Calculated properties

Q: What does HSE06 give for Hf4VCrN4 (Cm)?
A: The calculated band gap is 0.00 eV.

Task: estimate the PET-OMat-S (machine-learned potential) result for Sc$_{4}$Co intermetallic (I4/m, tetragonal).
Answer: lowest optical phonon at the zone centre (negative if imaginary) 77.79 cm⁻¹

Task: estimate the r²SCAN result for K2RuF6 (P-3m1).
Answer: density of states within about 0.2 eV of the Fermi level 0.585 states/eV per atom, spin polarisation near the Fermi level -100 % and largest spin moment on one atom 1.319 μB

Task: estimate the GGA-PBEsol result for MgSe$_{2}$ (magnesium selenide) (C2/c, monoclinic).
Answer: volume 24.1 Å³ per atom

Q: What does PET-OMAD-S+D3(BJ) (machine-learned potential) give for RbKSnCl$_{6}$ (rubidium potassium tin chloride) (I$\bar{4}$, tetragonal)?
A: The lowest optical phonon at the zone centre (negative if imaginary) is 21.98 cm⁻¹.

Task: estimate the PBE0 result for Mg$_{2}$SiS$_{4}$ (P$\bar{3}$m1, trigonal) (+1% uniaxial strain along [11-20]).
Answer: calculated smallest direct gap 4.067 eV

Q: What does GGA-PBEsol give for Cr$_{3}$Sn intermetallic (Pm$\bar{3}$n, cubic)?
A: The Poisson's ratio (Hill average) is 0.306, the longitudinal speed of sound in a polycrystal is 6.355 km/s, the transverse speed of sound in a polycrystal is 3.361 km/s and the elastic Debye temperature is 472.8 K.

Task: estimate the HSEsol result for Ti2ZrMoS8 (P2/m) (on the lattice of Ti2ZrMoSe8).
Answer: calculated band gap 0.00 eV

Task: estimate the GFN1-xTB (tight binding) result for 2H-niobium disulphide (+1.5% uniaxial strain along [1-100], other dimensions held) (remark: doubtful: it relaxed to a cell whose proportions differ from the given one's by over 8%).
Answer: density of states within about 0.2 eV of the Fermi level 1.419 states/eV per atom, energy relative to the unstrained cell 0.261 meV/atom and uniaxial stress, positive in tension 0.676 GPa

Task: estimate the PBEsol+DMFT result for MnPd intermetallic (P4/mmm, tetragonal) (remark: not the ground state).
Answer: largest lasting moment of a d shell in the paramagnet 3.932 μB and largest instantaneous moment of a d shell 4.018 μB

Q: What does PBEsol+DMFT give for MnCoPdAu6 (Cm)?
A: The largest lasting moment of a d shell in the paramagnet is 4.015 μB and the largest instantaneous moment of a d shell is 4.092 μB.

Task: estimate the MACE-MPA-0 (machine-learned potential) result for Ca$_{2}$WInO$_{6}$ (calcium tungsten indium oxide) (Fm$\bar{3}$m, cubic) (at 2 GPa).
Answer: volume 13.5 Å³ per atom

Task: estimate the r²SCAN+rVV10 result for Ni$_{4}$AgPdSn$_{8}$ intermetallic (C2/m, monoclinic).
Answer: volume 19.2 Å³ per atom

Q: What does r²SCAN give for FeMnNi$_{3}$ intermetallic (Cmcm, orthorhombic) (at 2.5 GPa)?
A: The longest distance from Mn to its first shell of neighbours is 2.689 Å and the change in volume is -1.344 %.

Q: What does MACE-MPA-0 (machine-learned potential) give for FeCoAl$_{4}$O$_{8}$ (iron cobalt aluminum oxide) (F$\bar{4}$3m, cubic) (remark: not the ground state)?
A: The bulk modulus is 188 GPa.

Task: estimate the AM05 result for Co3CuAl4 (P4/mmm) (+2.4% uniaxial strain along [100], other dimensions held).
Answer: density of states within about 0.2 eV of the Fermi level 0.442 states/eV per atom

Task: estimate the GGA-PBEsol result for Sc4TaTiCo6 (I4/mmm).
Answer: elastic constant C13 101.5 GPa, elastic constant C33 214.2 GPa, elastic constant C44 60.20 GPa, largest spin moment on one atom 0.555 μB, Poisson's ratio (Hill average) 0.312 and longitudinal speed of sound in a polycrystal 5.402 km/s

Task: estimate the HSE06 result for Hf$_{3}$IrAu$_{2}$Al$_{3}$ intermetallic (P$\bar{6}$2m, hexagonal).
Answer: density of states within about 0.2 eV of the Fermi level 0.326 states/eV per atom

Q: What does MACE-MPA-0 (machine-learned potential) give for PtNi3Ge4 (Pm) (+4.5% uniaxial strain along [010], other dimensions held)?
A: The energy relative to the unstrained cell is 13.42 meV/atom and the uniaxial stress, positive in tension is 6.380 GPa.

Task: estimate the LDA result for graphite (C) (P63/mmc) (+1.5% uniaxial strain along [1-100]).
Answer: energy relative to the unstrained cell 5.300 meV/atom and uniaxial stress, positive in tension 16.05 GPa

Q: What does AM05 give for IrNi$_{5}$ intermetallic (P$\bar{6}$2m, hexagonal) (at 8 GPa)?
A: The net magnetic moment is 0.62 μB per atom.

Q: What does r²SCAN+rVV10 give for C2H6Hg (P21/c) (at 1 GPa)?
A: The hole mass (harmonic mean over directions) is 1.672 m_e.

Q: What does PBEsol+DMFT give for MnFe$_{4}$ intermetallic (C2/m, monoclinic) (+3.6% biaxial strain in the (001) plane)?
A: The largest lasting moment of a d shell in the paramagnet is 2.168 μB and the largest instantaneous moment of a d shell is 2.819 μB.

Q: What does B1WC give for RbAlSe2O8 (P-3m1) (at 12 GPa)?
A: The calculated smallest direct gap is 5.241 eV.